First-principles data

1. EuFCl (space group P4/nmm), (100) surface, 8.0 Å film: PBEsol mean NN distance 2.551 Å, film thickness measured between the outermost atomic centers 6.195 Å, minimum interatomic distance 2.359 Å
2. ZrGa2Al (space group I-4m2), (100) surface, 3.9 Å film: r2SCAN mean NN distance 2.658 Å, film thickness measured between the outermost atomic centers 2.175 Å, minimum interatomic distance 2.616 Å
3. (101)-oriented Cu2Pt3Mo surface (space group P4/mmm), d_slab = 10.7 Å: r2SCAN mean NN distance 2.571 Å, film thickness measured between the outermost atomic centers 10.44 Å, minimum interatomic distance 2.447 Å
4. Pb4S2SeTe (space group R-3m), (10-10) surface, 5.0 Å film: HSE06 mean NN distance 2.769 Å, film thickness measured between the outermost atomic centers 3.183 Å, minimum interatomic distance 2.615 Å
5. (100)-oriented Ni2Y3Si2 surface (space group Immm), d_slab = 8.0 Å: r2SCAN mean NN distance 2.527 Å, film thickness measured between the outermost atomic centers 6.108 Å, minimum interatomic distance 2.235 Å
6. (11-20)-oriented Hf3N surface (space group P6322), d_slab = 8.3 Å: r2SCAN mean NN distance 2.170 Å, film thickness measured between the outermost atomic centers 7.048 Å, minimum interatomic distance 2.056 Å
7. (10-10)-oriented YKTe2 surface (space group R-3m), d_slab = 12.8 Å: r2SCAN mean NN distance 3.097 Å, film thickness measured between the outermost atomic centers 12.26 Å, minimum interatomic distance 2.860 Å
8. (100)-oriented RhNbBaAs2 surface (space group I-4m2), d_slab = 8.2 Å: r2SCAN mean NN distance 2.685 Å, film thickness measured between the outermost atomic centers 6.920 Å, minimum interatomic distance 2.440 Å